First-principles data

Crystal, Symmetry, Theory, Bulk modulus [GPa]
AlAs2NSb2, P-3m1, DFT (PBEsol), 99
Zr-Zn-In compound Zr3ZnIn2, P4/mmm, DFT (PBEsol), 107